DFT results

## Ir3InB (R-3m), Hg substituting for In, 1 in 7
DFT-HSE06 results
density of electronic states g(E) within roughly 0.4 eV on either side of the Fermi level: 0.308 states/eV per atom

## La5Pd2Al (Fmmm), Ge substituting for Al, 1 in 4
rev-vdW-DF2 results
density of electronic states g(E) within roughly 0.4 eV on either side of the Fermi level: 1.177 states/eV per atom

## tetragonal HfRhPtAl (I-4m2)
r2SCAN+D3(BJ)-ATM+SOC results
density of electronic states g(E) within roughly 0.4 eV on either side of the Fermi level: 0.267 states/eV per atom

## theta-TaN (P-6m2), Al_Ta, site fraction 1/18
DFT-r2SCAN results
density of electronic states g(E) within roughly 0.4 eV on either side of the Fermi level: 0.243 states/eV per atom

## RhPt4Al5 (P4/m), neutral Al vacancy (14-fold site), 30-atom cell
DFT-r2SCAN results
density of electronic states g(E) within roughly 0.4 eV on either side of the Fermi level: 0.411 states/eV per atom

## Z-phase NbCrN
HSE12 results
density of electronic states g(E) within roughly 0.4 eV on either side of the Fermi level: 0.280 states/eV per atom

## monoclinic Fe₃ZnSb₈ (P2/m), Si_Sb (site 2 of 4), site fraction 1/16
DFT-r2SCAN results
density of electronic states g(E) within roughly 0.4 eV on either side of the Fermi level: 0.443 states/eV per atom
near-EF spin polarization: -29.62 %
net spin magnetization integrated over the cell: 8.402 Bohr magnetons
largest atomic spin magnetic moment: 1.891 Bohr magnetons

## Mg5Sc6Al (Cmmm), Ag substituting for Mg (next to 6 Mg and 8 Sc), 1 in 15
HISS results
density of electronic states g(E) within roughly 0.4 eV on either side of the Fermi level: 0.632 states/eV per atom

## trigonal Sr₂CaAg₃ (P-3m1)
r2SCAN+SOC results
density of electronic states g(E) within roughly 0.4 eV on either side of the Fermi level: 0.685 states/eV per atom

## trigonal SnPtS₃Te (P3m1)
vdW-DF-C09 results
remark: doubtful
density of electronic states g(E) within roughly 0.4 eV on either side of the Fermi level: 0.273 states/eV per atom

## orthorhombic ZrUS₂Se₂ (Pmn2₁)
rev-vdW-DF2 results
density of electronic states g(E) within roughly 0.4 eV on either side of the Fermi level: 1.005 states/eV per atom
near-EF spin polarization: 88.34 %
largest atomic spin magnetic moment: 1.927 Bohr magnetons

## tetragonal LaAu₂Ge₂ (I4/mmm), neutral V_Au, 25-atom host supercell
r2SCAN+SOC results
density of electronic states g(E) within roughly 0.4 eV on either side of the Fermi level: 0.314 states/eV per atom